First-principles data

We ran HSE06 on CsAgF3 perovskite [I4/mcm, no. 140] and found that its theoretical Eg (direct) is 2.17 eV, its D_calc is 5.25 g/cm3 and its energy above the convex hull of competing phases is -29 meV/atom. We ran r²SCAN+D4 on As2O3 [Pna21] and found that its net spin moment is 0.00 μB per atom. We ran HSE06 on RbTaS3 [Pnma, no. 62] and found that its theoretical band gap is 1.86 eV. When Gd2TiPt5Se [I4/mmm, no. 139] is calculated with r2SCAN, the ΔHf is -1.25 eV per atom. When RbNaBa2Cl6 [Fm-3m, no. 225] is calculated with PBEsol, the ΔHf is -1.93 eV per atom. We ran r2SCAN on Pt3Sn7Bi2 [P3m1, no. 156] and found that its rigidity modulus is 19 GPa and its E-modulus is 53 GPa. We ran PBE on TaMoN [P4/nmm, no. 129] and found that its net spin moment is 0.00 μB per atom. When LiBa2AuP2 [P-6m2] is calculated with r²SCAN+rVV10, the V/N is 25.2 Å^3/atom. We ran r²SCAN+rVV10 on Au2SnF8 [P-1, no. 2] and found that its ΔHf is -1.76 eV per atom. When Mn3Ni3Ga2 [P-6m2, no. 187] is calculated with r2SCAN, the ΔHf is -0.22 eV per atom. We ran r2SCAN on ZrPdAgIn [F-43m, no. 216] and found that its ΔHf is -0.47 eV per atom. We ran PBE on HoZrS2 [P63/mmc, no. 194] and found that its rigidity modulus is 76 GPa and its E-modulus is 186 GPa. When KBaBi [P63/mmc, no. 194] is calculated with r²SCAN+rVV10, the ΔHf is -0.94 eV per atom. When Cs2CP2 [C2/m, no. 12] is calculated with r2SCAN, the net spin moment is 0.00 μB per atom. We ran vdW-DF3-opt2 on Cu2As2O7 [C2/m, no. 12] (remark: the crystal is unstable) and found that its ΔE for O2 release is 1.91 eV per molecule. When Cs2PdI2Br4 [I4/mmm, no. 139] is calculated with HSE06, the theoretical band gap is 1.22 eV. We ran r²SCAN+U on Mn5O8 [R-3m, no. 166] and found that its ΔHf is -1.86 eV per atom. When NaCoS2 [I4/mcm, no. 140] is calculated with r2SCAN, the ΔHf is -0.65 eV per atom. We ran r2SCAN on CsCl-type NdCd and found that its ΔHf is -0.38 eV per atom. When Li3Mo6S8 [R3, no. 146] is calculated with r2SCAN, the D_calc is 4.83 g/cm3, the energy above the convex hull of competing phases is 31 meV/atom, the cohesive energy per atom is 4.66 eV per atom and the DOS at EF is 0.40 per eV per atom. When Ni3Fe3O8 [R-3m, no. 166] (transition: Curie) is calculated with r²SCAN linear response, Monte Carlo, the Curie temperature from linear-response exchange parameters is 798 K. We ran r²SCAN fit to orders on RbCr5Se8 [C2/m, no. 12] and found that its magnon bandwidth from energy mapping is 79 meV, its Curie-Weiss temperature from energy mapping is 257 K and its spin-wave stiffness D from energy mapping is 75 meV Å². We ran r2SCAN on Na3MgNbO5 [P1, no. 1] and found that its ΔHf is -2.45 eV per atom. When Mn2S3 [R-3c, no. 167] is calculated with r2SCAN, the V/N is 18.0 Å^3/atom.